First-principles data

Calculations on H3PO4-facilitated water attack on cluster-modeled SiGe (GeH2(OH)-SiH3) with Ge-Si bond rupture in an aqueous medium (3 additional explicit water molecules, 1 M etchant, direct pathway without an adduct, not the lowest path found) with r²SCAN-D4/SMD//B3LYP-D4 (remark: this method missed its lab check; ωB97M-V's barriers for Ge and SiGe are far above those from measured etch rates) yield a ΔG‡(25 °C, largest rise from reactants or any earlier minimum) of 169.9 kJ/mol.
Calculations on gaseous Fe(acac)3⁺ (triplet, cation of: tris(acetylacetonato)iron) with ωB97X-D3(BJ) (remark: a ground state's spin is unsure) yield a length of the shortest bond between central Fe and ligand O of 1.840 Å, a center-to-ligand d_max(Fe–O) of 1.866 Å, a smallest angle between two Fe–O bonds at the same Fe atom of 88 deg and a largest oxygen–iron–oxygen bond angle of 178 deg.
With optB88-vdW//rev-vdW-DF2, we obtain for the reaction TiI4* → TiI3* + I* on Al-terminated Al3Ti(110) precovered with 7.1 CH3 per nm² (1.4 nm² of surface per periodic cell) (remark: the same calculation in rev-vdW-DF2 missed its lab check on clean surfaces' barriers; the layer has a lower arrangement that the search missed; the layer rearranges into a lower form than its reference; the search may have missed a lower arrangement of the layer; the layer is metastable; it binds differently on the clean surface) a ΔΔE_TS (covered − clean, each vs. gas phase) of 4.12 eV.
With r²SCAN+rVV10 with HSE06 band edges, we obtain for molybdenum at the zinc position in MgZnSe2 [P-4m2] (atomically ordered alloy, growth limit most favourable to defect formation, molybdenum and zinc chemical potentials of 0 and -0.53 eV, respectively, measured from the elements) (remark: an unsure finite-size correction; not checked against measurements) a charge-state +3 formation energy (E_F at the VB maximum) of 0.46 eV.
With harmonic transition-state theory on RPBE//rev-vdW-DF2, we obtain for the reaction NiCp2* → Ni(cyclo[CCHCHCHCH])(Cp)* + H* on Ni/Si-terminated NiSi(111) precovered with 5.2 CH3 per nm² (1.54 nm² of surface per periodic cell) (remark: the barrier may be too high, as the path starts above the reactants' lowest state; the layer rearranges into a higher form than its reference, and a lower one may exist; may be too fast, as any rise to the separated fragments isn't counted; the reactant is unbound in this method, so this means little) a log10 of the forward rate constant in s⁻¹ at 200 °C of -0.9, a log10 of the forward rate constant in s⁻¹ at 300 °C of 1.5 and a log10 of the forward rate constant in s⁻¹ at 400 °C of 3.3.
With binary-encounter-Bethe (BEB) theory on G0W0 levels//ωB97X-D3(BJ), we obtain for gaseous CuF(hfac) (name: fluoro(hexafluoroacetylacetonato)copper) (remark: not checked against measurements) a peak total electron-impact ionisation cross-section of 21.3 Å² and an energy of the electron-impact ionisation cross-section maximum of 116 eV.
With HSE06 ΔSCF on r²SCAN+rVV10 geometries, we obtain for a C atom (in C6H15HfN2; bonded to 3 H and N; one of 2 alike) of the adsorbed product of the step O-Hf(NEtMe)3* → O-Hf(NEtMe)(NMeCHMe)* + HNEtMe (earlier: Hf(NEtMe)4 binds at O-H and loses NEtMe as HNEtMe) on α-cristobalite SiO2(101) with 4.9 single silanols per nm² (coverage 0.61 per nm²) (remark: not checked against measurements; the product may have lower forms) a core-level C 1s binding-energy shift relative to C bonded to 3 H and N in gaseous Hf(NEtMe)4, a mean over 4 such atoms of -0.29 eV.
With HISS, we obtain for the Al_Si–H complex near the interface between SiO2 and the polar faces of 4H-SiC (5.9 Å deep in 4H-SiC, interface 1, Si-face (0001) 4H-SiC/SiO2) (remark: one site in one model; not checked against measurements) an energy required to remove the H atom to a free neutral atom at fixed defect charge 0 of 2.29 eV, a BE vs. free H atom (E_F at 4H-SiC VB edge, positive = bound) of 2.29 eV, an E_b vs. free H atom (E_F = E_v + E_g/2 in 4H-SiC, > 0 if bound) of 1.22 eV and a hydrogen binding energy referenced to the isolated atom in the n-type limit (Fermi energy at the CBM of 4H-SiC, positive if favorable) of -0.61 eV.
Calculations on Ir on Al's site in InAl3As4 [P-43m] (an ordered alloy) with G0W0@r²SCAN + r²SCAN relaxation energies (remark: spin-orbit coupling matters here, and is left out; less sure for a partly filled d or f shell; a charge may not be stable; not converged with the cell's size; not checked against measurements) yield a double donor level (+2/+1) above E_v of 0.26 eV.
With PBEsol on HSE06 geometries, we obtain for the lithium–hydrogen complex (Li_Ga–H_i) in monoclinic Ga2O3 (charge +1, spin 1, on the Ga site with 4 O at a mean 1.84 Å, about Cs symmetry, nucleus: Ga with 4 O at 1.83 to 1.86 Å, 3.26 Å from the atom with the most spin, mean of 2 alike) (remark: the isotropic part lacks core polarization) a ⁶⁹Ga isotropic hyperfine coupling of -12.4 MHz and an axial hyperfine coupling constant b of ⁶⁹Ga (with A∥ = a + 2b) of 0.38 MHz.
Calculations on cobalt at the scandium position in cubic Sc2O3 (at the 8a Wyckoff position with 6 O nearest neighbours, average distance 2.12 Å) with r2SCAN (remark: this charge state isn't settled) yield a QTAIM charge of the Co atom with the defect in the 0 charge state of 1.50 e.
With HSE06 on r²SCAN geometries, we obtain for a Ga atom (bonded to 5 O; 2.55 Å from the defect) at interstitial H (charge +1; as a hydroxyl; nearest metals Zn at 2.5 Å, Ga at 2.5 Å, Ga at 2.6 Å, Zn at 2.6 Å and Ga at 2.7 Å) in amorphous multicomponent oxide with In, Ga and Zn cations in a mole ratio of 1:4:1 (remark: such values missed their lab check; a learned potential made the glass) a ⁷¹Ga QCC (C_Q) of -15.1 MHz.
Calculations on the fourth transition state in the aqueous cleavage of the Si-N bond of Si(NH2)2(OH)-NHSiH3 (a cluster model of silicon nitride) by acid hydrolysis with H3O⁺ (2 further explicit waters, etchant at 1 mol/L, associative path; at this point: 2 H transfers) with ωB97M-V/SMD//B3LYP-D4 yield a Wiberg bond index of the Si–N bond to the leaving group of 0.57, an intrinsic atomic orbital (IAO) charge on the Si center of 1.75 e and an intrinsic atomic orbital (IAO) charge of the departing nitrogen of -1.09 e.
With harmonic transition-state theory on RPBE//rev-vdW-DF2, we obtain for hydrogen transfer from adsorbed Ta(CH3O)2(NH3) to the N-terminated ε-TaN(10-11) surface to form adsorbed Ta(CH3O)2(NH2) a log10 of the forward rate constant in s⁻¹ at 200 °C of 6.3, a log10 of the forward rate constant in s⁻¹ at 300 °C of 7.3, a log10 of the forward rate constant in s⁻¹ at 400 °C of 8.1 and a log10 of the reverse rate constant in s⁻¹ at 300 °C, per site at unit coverages of -3.3.
Calculations on an O atom (bonded to 3 In and 1 Zn at 2.06 to 2.24 Å) in amorphous multicomponent oxide with In, Ga and Zn cations in a mole ratio of 4:1:1 (quenched, defect-free, sample ID 7) with HSE06 on r²SCAN geometries (remark: such values missed their lab check; a learned potential made the glass) yield a C_Q(¹⁷O) of -3.09 MHz.
With r2SCAN, we obtain for an O atom (neighbours Ga at 1.87 Å (which has 5 O), Ga at 1.95 Å (6 O), Ga at 1.98 Å (5 O), Ga at 2.34 Å (4 O); 3.74 Å from the defect) at an O vacancy (charge 0; the missing O was bonded to 3 Ga; nearest metals Ga at 1.5 Å, Ga at 1.6 Å, Ga at 2.2 Å, Ga at 3.1 Å and Zn at 3.5 Å) in amorphous gallium-zinc oxide (5:1 Ga:Zn) (remark: such values missed their lab check; a learned potential made the glass) a C_Q(¹⁷O) of -1.47 MHz and an EFG asymmetry parameter η of 0.72.